Computed values

O$_{4}$Sr$_{2}$Ta in I4/mmm, No. 139, +1.5% strain applied along the [100] axis; DFT-r2SCAN; volume: 15 Å³/atom
BaLaCuS2Te in Cmcm; DFT-HSE06; calculated smallest direct gap: 1.655 eV